DFT results

Q: What does harmonic phonons (r2SCAN+U, with PBEsol+U's Born charges) give for alpha-copper(II) orthovanadate (space group P-1, no. 2) (element: O)?
A: The one-dimensional root-mean-square displacement of oxygen at 0 K from r2SCAN+U is 0.0601 Å and the one-dimensional root-mean-square displacement of oxygen at 298 K from r2SCAN+U is 0.104 Å.